## Sb5Se8(211) surface in F-43m
r2SCAN+rVV10 results
specific surface energy: 0.23 J/m^2

## CaFe2O(AsO4)2 in Pnma
r2SCAN+U results
calculated smallest direct gap: 2.35 eV
calculated electronic band gap Eg with SOC included: 2.35 eV